Computed values

H_i near the a-HfO2/1L-MoS2 interface (0.3 Å into the monolayer MoS2 from interface 1, bonded to 1 O at charge +1, bonded to 1 Hf at charge -1) was studied in HSE06+D3(BJ) (remark: one site in one model; one charge is only metastable; this method missed its lab check), where its transition level above valence band of monolayer MoS2 (+1/0) equals 4.04 eV, its transition level below conduction band of monolayer MoS2 (+1/0) equals -1.92 eV, its transition level above valence band of amorphous HfO2 (+1/0) equals 4.85 eV and its transition level below conduction band of amorphous HfO2 (+1/0) equals 0.70 eV.
Within TASK, an O vacancy near the interface of amorphous SiO2 on monolayer MoS2 (1.8 Å into the amorphous SiO2 from interface 1, at a site bonded to 2 Si) (remark: one site in one model; a metastable level in HSE06; includes a wider rearrangement of the stack; not converged with the cell's size; the same calculation in HSE06 missed its lab check) is found to have a transition level above valence band of monolayer MoS2 (+2/+1) of 0.14 eV.